Computed values

formula, space group, method, quadrupole coupling size (K) [MHz], highest NQR line (K) [MHz], field gradient Vzz (C) [×10²¹ V/m²], field gradient's asymmetry (C)
monoclinic C2CsK2O6, C2/m, r²SCAN, 2.56, 1.29, 3.04, 0.06